{"compound": "Au4Cu4Sn", "space_group": "I4/m", "system": "(001) surface, 6.5 Å film", "method": "DFT-PBEsol", "calculated E_gap [eV]": 0.00}
{"compound": "ordered Sn0.25Ge0.75O2", "space_group": "C2/m", "system": "iron-for-germanium substitution (site 2 of 2), on 1 of 9 sublattice sites", "method": "r2SCAN+rVV10", "total magnetic moment per cell [μB]": 4, "maximum atom-resolved spin moment [μB]": 3.237}